Simulation summary

When Y3Fe2Al4 (space group P-1) is calculated with r2SCAN, the intraband plasma frequency is 2.61 eV, the rms band velocity at the Fermi level is 2.82 ×10⁵ m/s, the ρ0 × λ is 22.8 ×10⁻¹⁶ Ω m², the ħω_p,min is 2.35 eV, the ħω_p (max) is 2.86 eV and the product of bulk resistivity and mean free path (ρ0λ) along the optimal axis is 18.8 ×10⁻¹⁶ Ω m². When Na3NpV2S6 (space group C2/m) is calculated with r2SCAN, the E_VBM − E_VBM(opposite spin) is 1.27 eV and the energy of the other spin channel's band edge above the conduction band minimum is 1.09 eV. When C16H12MnN8 (space group C2/c) is calculated with r2SCAN+rVV10, the average spin moment ms per Mn site including the moments it induces is 5 Bohr magnetons. We ran r2SCAN on La2Fe2Al (space group P4/mbm) and found that its on-site magnetic moment m_La is -0.20 Bohr magnetons, its on-site magnetic moment m_Fe is 2.55 Bohr magnetons and its on-site magnetic moment m_Al is -0.09 Bohr magnetons. We ran r2SCAN on TiNb14Mo (space group Cmmm) and found that its mean Bader effective charge QB of Ti is 0.93 e, its mean Bader effective charge QB of Nb is -0.01 e and its mean Bader effective charge QB of Mo is -0.85 e. When Ti3Pd2Pt3 (space group Immm) is calculated with r2SCAN, the average QTAIM atomic volume of Ti is 9.2 Å^3, the average QTAIM atomic volume of Pd is 16.3 Å^3 and the average QTAIM atomic volume of Pt is 20.8 Å^3. When SrPdSbO6 (space group P312) is calculated with r2SCAN, the DOS at the Fermi level is 0.58 per eV per atom. When C8H16CuN4O2 (space group P-1) is calculated with r2SCAN+rVV10, the hole effective mass at 18° from the b axis is 22 mₑ and the hole effective mass at 18° from the normal to the bc plane is 39 mₑ. We ran r2SCAN+rVV10 on C18H36La2O18S6 (space group P-1) and found that its E_form is -0.79 eV per atom. When Sr6N2Po3 (space group I4/mmm) is calculated with r2SCAN+rVV10, the volume per atom is 31.7 Å^3/atom. We ran HSE06 on ScVO2(SeO3)2 (space group P21/c) and found that its calculated bandgap energy is 3.96 eV. We ran r2SCAN on Cs4AgCa3F12 (space group Im-3m) and found that its DOS effective mass md* of the conduction band is 13 mₑ, its conduction-band effective DOS at 300 K is 1.1e+21 per cm³, its separation between the lowest conduction band and the next one of the same spin is 4.88 eV, its hole effective mass is 5.5 mₑ, its hole DOS effective mass is 8.4 mₑ and its NV (300 K) is 6.1e+20 per cm³.